First-principles data

Q: What does HSE06 ΔSCF on r²SCAN+rVV10 geometries give for a C atom (in C8H21N2Si; bonded to 3 H and C; one of 6 alike) of reacted SiH2(NHtBu)2 (split into C8H21N2Si (on Si) and H (on Si)) on bare Si(100), with buckled dimers (p(2×2)) (coverage 0.42 per nm²) (remark: not checked against measurements; other products may be lower)?
A: The core-level C 1s binding-energy shift (relative to C bonded to 3 H and C in gaseous SiH2(NHtBu)2) is -0.18 eV.